Simulation summary

compound, system, functional, remark, result
dangling bond of Si3≡Si• type near the Si(001)/Al₂O₃ interface, "0.5 Å into the Si from interface 2, the lower (001) face of Si against Al2O3, total charge 0, reaction: Si• + H2O → Si-OH + H", HSE, "one path at one site in one model; the released atom ends up bonded, not free; an end point may not be fully relaxed; not checked against measurements", energy of the transition state relative to the neutral dangling bond alone and H2O in the gas 0.92 eV
a Ga dangling bond (backed by two As and one O) near the interface of Al2O3 on Ga-terminated GaAs(001), "0.8 Å into the GaAs from interface 1, the upper cation-terminated (001) face of GaAs against Al2O3, total charge 0, reaction: Ga• + H2O → Ga-OH + H", HISS, "one path at one site in one model; the released atom ends up bonded, not free; an end point may not be fully relaxed; more than one step, with one saddle converged; not checked against measurements", energy of the transition state relative to the neutral dangling bond alone and H2O in the gas 0.48 eV
"threefold-coordinated Si atom bonded to two Si and one O, close to the HfSiO₄/Si(001) interface", "0.6 Å into the Si from interface 2, the lower (001) face of Si against HfSiO4, total charge 0, reaction: Si• + H2O → Si-OH + H", LC-ωPBE, "one path at one site in one model; the bonds that change differ from those named; the released atom ends up bonded, not free; not checked against measurements", energy of the transition state relative to the neutral dangling bond alone and H2O in the gas 0.67 eV
SiO₂ on pseudomorphic Si₀.₇₅Ge₀.₂₅(110) with the in-plane lattice constant of Si, "Si dangling bond (backed by three Si, a centre of the Pb family) near the interface, 0.9 Å into the Si0.75Ge0.25 from interface 1, total charge 0, reaction: Si• + H2O → Si-OH + H", RPBE, "one path at one site in one model; the bonds that change differ from those named; the released atom ends up bonded, not free; not checked against measurements", energy of the transition state relative to the neutral dangling bond alone and H2O in the gas 1.13 eV; energy of the final state relative to the neutral dangling bond alone and H2O in the gas 0.54 eV
near-interface Si dangling bond with two C and one N back-bonds at nitrided SiO2 on 4H-SiC(11-20), "0.6 Å into the 4H-SiC from interface 2, total charge 0, reaction: Si• + H2O → Si-OH + H", RPBE, one path at one site in one model; the bonds that change differ from those named; an end point may not be fully relaxed; not checked against measurements, energy of the transition state relative to the neutral dangling bond alone and H2O in the gas 1.26 eV; energy of the final state relative to the neutral dangling bond alone and H2O in the gas 0.79 eV
near-interface Ga dangling bond with three N back-bonds at Si₃N₄ on both polar faces of GaN, "0.6 Å into the GaN from interface 1, the Ga face, (0001), of GaN against Si3N4, total charge 0, reaction: Ga• + H2O → Ga-OH + H", HSE, "one path at one site in one model; the bonds that change differ from those named; the released atom ends up bonded, not free; not checked against measurements", energy of the transition state relative to the neutral dangling bond alone and H2O in the gas 0.92 eV
Si dangling bond back-bonded to two N and one O near the Si₂N₂O/Si(001) interface, "3.4 Å into the amorphous Si2N2O from interface 2, total charge 0, reaction: Si• + H2O → Si-OH + H", r²SCAN, "one path at one site in one model; the bonds that change differ from those named; the released atom ends up bonded, not free; not checked against measurements", energy of the transition state relative to the neutral dangling bond alone and H2O in the gas 1.23 eV; energy of the final state relative to the neutral dangling bond alone and H2O in the gas -0.58 eV